DFT results

An S atom (in C8H19MoN2S; bonded to H and Mo; accepting an H bond from O) of the adsorbed product of the step O-Mo(NtBu)2(NMe2)* + H2S → O-Mo(NtBu)2(SH)* + HNMe2 (earlier: Mo(NtBu)2(NMe2)2 binds at O-H and loses NMe2 as HNMe2) on OH-terminated α-cristobalite SiO2(101) bearing 4.9 single Si–OH groups per square nanometer (surface coverage 0.61 nm⁻²) was studied in PBEsol ΔSCF on r2SCAN+rVV10 geometries (remark: its lab check passed, but had no case like this; the product may have lower forms), where its EB(S 2p3/2) (adsorbate-free surface E_vac = 0, calibrated to one experimental line) equals 168.17 eV.

Tungsten on the hafnium site paired with aluminum on the hafnium site (WHf–AlHf) in baddeleyite-type hafnium oxide (charge -2, spin 3/2, about C1 symmetry, nucleus: Hf with 7 O at 2.02 to 2.27 Å, 3.36 Å from the atom with the most spin) was studied in DD-PBE0 on HSE06 geometries (remark: hardly checked against measurements for such a metal; the isotropic part lacks core polarization), where its isotropic hyperfine coupling constant of ¹⁷⁷Hf equals 7.46 MHz and its ¹⁷⁷Hf dipolar HFC A_dip (A∥ = A_iso + 2A_dip) equals -0.25 MHz.